Calculated properties

CoNiSn6 in R-3
functional: GGA-PBEsol
minimum optical phonon frequency ω_min at the Γ point (imaginary modes negative): 28.09 cm^-1

Ag2HgSiS2Te2 in C2
functional: PET-MAD-S 1.6 (machine-learned potential)
minimum optical phonon frequency ω_min at the Γ point (imaginary modes negative): 23.73 cm^-1